Task: estimate the HSE06 result for cubic TlYbBr₃ (Pm3̄m, No. 221) (keeping the CsYbBr₃ lattice).
Answer: bulk modulus 20 GPa

Task: estimate the PBEsol result for monoclinic SrSb₄ (P2₁/c, No. 14).
Answer: bulk modulus 25 GPa

Q: What does r2SCAN give for tetragonal MgSc₂CSn (P4/mmm, No. 123)?
A: The bulk modulus is 98 GPa.

Q: What does PET-OMAD-S (machine-learned potential) give for orthorhombic InAl₂P₂Bi (Imm2, No. 44)?
A: The bulk modulus is 61 GPa.

Q: What does SOGGA give for tetragonal CrIr₂Zn (P4/mmm, No. 123)?
A: The bulk modulus is 279 GPa.

Q: What does r2SCAN give for trigonal Mn₂Pd₃Ge (P3̄m1, No. 164) (under 6 GPa pressure)?
A: The bulk modulus is 177 GPa.

Q: What does MACE-MPA-0 (machine-learned potential) give for orthorhombic Mn₃FeZn₂Al₂ (Fmmm, No. 69)?
A: The bulk modulus is 123 GPa.

Task: estimate the PET-MAD-S 1.6 (machine-learned potential) result for monoclinic La₃Cu₂Ga₄ (C2/m, No. 12).
Answer: bulk modulus 58 GPa